Calculated properties

Compound  Symmetry  Functional  Remark  E_form [eV/atom]
Co4Fe3Sn  P4/mmm  TM  doubtful: it includes the strain energy of another functional's geometry  -0.11
ordered GaSe0.25S0.75  Cmmm  r2SCAN meta-GGA  -  -0.41
AuGaNiPd  Pmmm  r2SCAN meta-GGA  -  -0.29
Co9CuTaW  R3m  DFT (PBEsol)  -  -0.01
RbKTiCl6  I-4  r2SCAN meta-GGA  -  -2.10
IrCo3  Imm2  r2SCAN meta-GGA  -  0.00
Bi6O8S  R-3  r2SCAN meta-GGA  -  -1.20
CuAu-ordered In0.5Ga0.5Sb  P-4m2  SevenNet-l3i5 (machine-learned potential)  -  -0.12
Se4SnTa  P-3m1  DFT-LDA  doubtful: it includes the strain energy of another functional's geometry  -0.52
Be2Cd5S6Se  R3m  DFT (PBEsol)  -  -0.64
BrCINPPb2  Pm  vdW-DF-C09  doubtful: it includes the strain energy of another functional's geometry  -0.39
CoInNi2Sb  P3m1  r2SCAN+rVV10  -  0.04